## YNbO4 [P21]
PBE results
E_form: -3.11 eV/atom

## Al5ZnO8 [F-43m]
vdW-DF-C09 results
remark: doubtful: it includes the strain energy of another functional's geometry
E_form: -2.93 eV/atom

## MoCoSi [F-43m]
MS2 results
E_form: -0.08 eV/atom

## TaMnPb2Si2 [C2/m]
optB88-vdW results
remark: doubtful: it includes the strain energy of another functional's geometry
E_form: 0.42 eV/atom

## HfSi3C2Ge2 [Pmm2]
PBEsol results
E_form: 0.15 eV/atom

## Sc2Ge2Se5 [P-3m1]
rev-vdW-DF2 results
E_form: -1.04 eV/atom

## CdZnSn2O6 [R3]
vdW-DF-cx results
remark: doubtful: it includes the strain energy of another functional's geometry
E_form: -1.59 eV/atom

## Mg2CdZnSe4 [Pm]
r2SCAN results
E_form: -1.12 eV/atom